Compound; System; Method; Remark; Mean optical permittivity
Y- and Nb-codoped o-HfO2 (Pca2₁), Y at 12.5% and Nb at 12.5% of the cation sublattice; fully relaxed Hf24Y4Nb4O64 supercell, one special quasi-random structure; HSE06 hybrid DFT; not checked against measurements; 4.52
tetragonal P42/nmc Hf0.5Zr0.5O2 with Y substituting 12.5% of the cation sites and charge-compensating vacancies on 3.12% of the O sites; epitaxially strained to the (111) plane of the polar phase at -2% biaxial strain, in its own lowest-energy orientation, single Hf14Zr14Y4O62 SQS; r2SCAN+rVV10; not checked against measurements; 4.79
La/Ta co-substituted HfO2 (monoclinic, P21/c) with cation fractions of 6.25% and 6.25%, respectively; fully relaxed Hf28La2Ta2O64 supercell, one special quasi-random structure; r2SCAN+rVV10; not checked against measurements; 4.65
Y- and Ta-codoped o-Hf0.5Zr0.5O2 (Pca2₁), Y at 3.12% and Ta at 3.12% of the cation sublattice; fully relaxed Hf15Zr15YTaO64 supercell, one special quasi-random structure; HSE06 hybrid DFT; not checked against measurements; 4.55
tetragonal (P42/nmc) ZrO2 co-doped with 3.12 at.% La and 3.12 at.% Ta (cation basis); fully relaxed Zr30LaTaO64 supercell, one special quasi-random structure; r2SCAN+rVV10; not checked against measurements; 5.10
tetragonal (P42/nmc) Hf0.5Zr0.5O2 with Gd on 3.12% of the cation sites, Ga on 3.12% of the cation sites and compensating vacancies on 1.56% of the O sites; stress-free, one quasi-random Hf15Zr15GdGaO63 cell; r2SCAN+rVV10; "not checked against measurements; the tetragonal cell is distorted, and is tetragonal only on average"; 4.85
cerium-substituted P21/c ZrO2 (6.25% of cation sites) with the dopants filling adjacent cation planes in turn, the planes stacked along the polar phase's b axis; no applied stress or strain, modeled with a Zr30Ce2O64 cell; DFT-LDA; not checked against measurements; 5.45
Hf0.5Zr0.5O2:Sb (Pca2₁, 12.5% cation-site substitution, 3.12% of O sites vacant for charge balance); fully relaxed Hf14Zr14Sb4O62 supercell, one special quasi-random structure; DFT (PBEsol); not checked against measurements; 5.57
monoclinic P21/c phase of ZrO2 with 12.5% of its cations replaced by Ge plane by plane in adjacent cation planes normal to a of the polar phase; no applied stress or strain, modeled with a Zr28Ge4O64 cell; r2SCAN meta-GGA; not checked against measurements; 4.82
gadolinium- and fluorine-doped tetragonal HfO2 (space group P42/nmc) with Gd on 3.12% of the cation sites and F on 1.56% of the anion sites; fully relaxed Hf31GdO63F supercell, one special quasi-random structure; DFT-LDA; "not checked against measurements; the cell is held, and may deform if free"; 5.17
monoclinic (P21/c) ZrO2 with S on 6.25% of the anion sites; stress-free, Zr32O60S4 cell; HSE06 hybrid DFT; not checked against measurements; 4.97
HfO2:Sm (Pca2₁, 6.25% cation-site substitution, 1.56% of O sites vacant for charge balance); fully relaxed Hf30Sm2O63 supercell, one special quasi-random structure; DFT (PBEsol); not checked against measurements; 5.09
P21/c monoclinic Hf0.5Zr0.5O2 with 6.25% Gd and 6.25% Sc cation-site substitution and 3.12% compensating O-site vacancies; fully relaxed Hf14Zr14Gd2Sc2O62 supercell, one special quasi-random structure; r2SCAN meta-GGA; not checked against measurements; 4.57
HfO2:Co (Pca2₁, 6.25% cation-site substitution, 3.12% of O sites vacant for charge balance); fully relaxed Hf30Co2O62 supercell, one special quasi-random structure; DFT (PBEsol); not checked against measurements; 5.17
tetragonal (P42/nmc) ZrO2 with Mg on 3.12% of the cation sites and compensating vacancies on 1.56% of the O sites; clamped to the polar phase's (111) plane at -1% biaxial strain, in its own lowest orientation, one quasi-random Zr31MgO63 cell; r2SCAN+rVV10; not checked against measurements; 5.03
tetragonal (P42/nmc) ZrO2 with Ge on 6.25% of the cation sites; clamped to the polar phase's (111) plane at +2% biaxial strain, in its own lowest orientation, one quasi-random Zr30Ge2O64 cell; r2SCAN+rVV10; "not checked against measurements; the tetragonal cell is distorted, and is tetragonal only on average"; 4.98
P42/nmc ZrO2 containing 12.5 cation% La, 6.25 cation% Ge and compensating vacancies on 3.12% of O sites; fully relaxed Zr26La4Ge2O62 supercell, one special quasi-random structure; r2SCAN+rVV10; "not checked against measurements; the tetragonal cell is distorted, and is tetragonal only on average"; 4.92
tetragonal P42/nmc ZrO2 with Lu substituting 6.25% of the cation sites and charge-compensating vacancies on 1.56% of the O sites; epitaxially strained to the (001) plane of the polar phase at -2% biaxial strain, in its own lowest-energy orientation, single Zr30Lu2O63 SQS; DFT-LDA; not checked against measurements; 5.53
La-doped monoclinic HfO2 (P21/c) with La on 6.25% of cation sites and charge-compensating vacancies on 1.56% of O sites; fully relaxed Hf30La2O63 supercell, one special quasi-random structure; DFT (PBEsol); not checked against measurements; 4.94
tetragonal (P42/nmc) HfO2 with Sc on 6.25% of the cation sites and compensating vacancies on 1.56% of the O sites; clamped to the polar phase's (111) plane at +1% biaxial strain, in its own lowest orientation, one quasi-random Hf30Sc2O63 cell; r2SCAN+rVV10; "not checked against measurements; the tetragonal cell is distorted, and is tetragonal only on average"; 4.69
tetragonal P42/nmc ZrO2 with Mg substituting 6.25% of the cation sites and charge-compensating vacancies on 3.12% of the O sites; epitaxially strained to the (111) plane of the polar phase at +2% biaxial strain, in its own lowest-energy orientation, single Zr30Mg2O62 SQS; DFT (PBEsol); "not checked against measurements; the tetragonal cell is distorted, and is tetragonal only on average"; 5.34
Zr-doped m-HfO2 (P21/c), 25 cat% Zr; fully relaxed Hf24Zr8O64 supercell, one special quasi-random structure; DFT (PBEsol); not checked against measurements; 5.04
polar orthorhombic (Pca21) HfO2 with C on 6.25% of the cation sites; fully relaxed Hf30C2O64 supercell, one special quasi-random structure; DFT (PBEsol); not checked against measurements; 4.97
ferroelectric orthorhombic phase of HfO2 with 75% Zr on cation sites, the dopants filling neighbouring cation layers perpendicular to [100] one after another; no applied stress or strain, modeled with a Zr24Hf8O64 cell; HSE06 hybrid DFT; not checked against measurements; 4.62
Be-doped monoclinic Hf0.5Zr0.5O2 (P21/c) with Be on 9.38% of cation sites and charge-compensating vacancies on 4.69% of O sites; fully relaxed Zr15Hf14Be3O61 supercell, one special quasi-random structure; DFT-LDA; not checked against measurements; 4.86
tetragonal Hf0.5Zr0.5O2:Ti (P42/nmc, Ti at 3.12% of cations); fully relaxed Zr16Hf15TiO64 supercell, one special quasi-random structure; DFT (PBEsol); not checked against measurements; 5.43
tetragonal (P42/nmc) HfO2 with In on 6.25% of the cation sites and compensating vacancies on 1.56% of the O sites; clamped to the polar phase's (111) plane at +2% biaxial strain, in its own lowest orientation, one quasi-random Hf30In2O63 cell; DFT (PBEsol); "not checked against measurements; the tetragonal cell is distorted, and is tetragonal only on average"; 5.06
tetragonal P42/nmc Hf0.5Zr0.5O2 with Sc substituting 6.25% of the cation sites and charge-compensating vacancies on 1.56% of the O sites; epitaxially strained to the (111) plane of the polar phase at -1% biaxial strain, in its own lowest-energy orientation, single Hf15Zr15Sc2O63 SQS; DFT (PBEsol); not checked against measurements; 5.33
Pca21-phase Hf0.5Zr0.5O2 doped with 6.25% Al and 3.12% Ce (cation-site basis) and containing 1.56% compensating O vacancies (O-site basis); fully relaxed Zr15Hf14Al2CeO63 supercell, one special quasi-random structure; r2SCAN+rVV10; not checked against measurements; 4.89
6.25 cat.% Y-doped tetragonal (P42/nmc) ZrO2 with charge-compensating vacancies on 1.56% of the oxygen sites and the dopants filling consecutive cation planes perpendicular to the c axis of the polar phase; no applied stress or strain, modeled with a Zr30Y2O63 cell; DFT (PBEsol); -; 5.50
Pca2_1 Hf0.5Zr0.5O2:Mo with 12.5% Mo and 6.25% charge-compensating vacancies, both on the cation sublattice; fully relaxed Zr14Hf12Mo4O64 supercell, one special quasi-random structure; r2SCAN+rVV10; not checked against measurements; 5.08
tetragonal P42/nmc HfO2 with Sc substituting 12.5% of the cation sites and charge-compensating vacancies on 3.12% of the O sites; epitaxially strained to the (111) plane of the polar phase at +2% biaxial strain, in its own lowest-energy orientation, single Hf28Sc4O62 SQS; r2SCAN+rVV10; "not checked against measurements; the tetragonal cell is distorted, and is tetragonal only on average"; 4.65